We ran DFT-r2SCAN on Nb3Mn2Co7 [R-3m] and found that its magnetic moment at the Mn site is 3.06 μ_B.

When Cu3O2(AsF6) [C2/m] is calculated with r2SCAN+rVV10, the magnetic moment at the O site is 0.23 μ_B.

We ran r2SCAN+U+rVV10 on VKCs₂Br₆ [Fm3̄m, #225] and found that its magnetic moment at the V site is 1.84 μ_B.

We ran r2SCAN+U on OsFeLi₂O₆ [R3, #146] and found that its magnetic moment at the Fe site is 3.86 μ_B and its magnetic moment at the Os site is -0.37 μ_B.

We ran DFT-r2SCAN on NiSbF [Pmmn] and found that its magnetic moment at the Ni site is 0.23 μ_B.

When CrNa₃K₃Br₈ [C2/m, #12] is calculated with r2SCAN+U+rVV10, the magnetic moment at the Cr site is 3.62 μ_B.

When PuIn₆O₁₂ [R3̄, #148] is calculated with r2SCAN+U, the magnetic moment at the Pu site is 2.15 μ_B.

We ran DFT-r2SCAN on Co₂B [Fddd, #70] and found that its magnetic moment at the B site is -0.06 μ_B.

When Pt₂FeHf [P4/mmm, #123] is calculated with DFT-r2SCAN, the magnetic moment at the Hf site is -0.29 μ_B, the magnetic moment at the Fe site is 2.67 μ_B and the magnetic moment at the Pt site is 0.05 μ_B.

We ran DFT-r2SCAN on Pu2ClF6 [Immm] and found that its magnetic moment at the Pu site is 4.02 μ_B.

We ran DFT-r2SCAN on AgFe₃N [Pm3̄m, #221] and found that its magnetic moment at the Fe site is 2.58 μ_B and its magnetic moment at the N site is 0.03 μ_B.

We ran r2SCAN+rVV10 on C₂₆H₃₂N₄NiO₄P₂S₄ [P1̄, #2] and found that its magnetic moment at the Ni site is 1.49 μ_B.